First-principles data

Formula  Space group  Functional  Result
Cs2CuCdInS4  #9  r2SCAN meta-GGA  shear modulus G 14 GPa; Young's modulus (Y) 35 GPa
K2Cu3Se3  Cmc21  r²SCAN+rVV10  difference in %R between polarizations (λ = 633 nm) 11 points